| formula | space group | case | functional | remark | isotropic HFCC for ¹³C [MHz] | axial component b of the carbon-13 hyperfine tensor (A∥ = a + 2b) [MHz] | integrated spin magnetization in the atom's Voronoi volume [electrons] |
|---|---|---|---|---|---|---|---|
| C | Fd-3m | Al on C's site next to B on C's site, charge -1, spin 1/2, about C3v symmetry, nucleus: C with 4 C at 1.52 to 1.55 Å, 2.28 Å from the atom with the most spin, mean of 3 alike | DD-PBE0 on HSE06 geometries | - | 38.5 | 4.68 | 0.040 |
| 4H-carborundum | - | Mo interstitial, 4H polytype, charge +3, spin 3/2, about C3v symmetry, nucleus: C with 4 Si at 1.84 to 1.90 Å, 3.97 Å from the atom with the most spin, mean of 3 alike | PBEsol on HSE06 geometries | the ground state is unsure | 4.66 | 0.94 | 0.024 |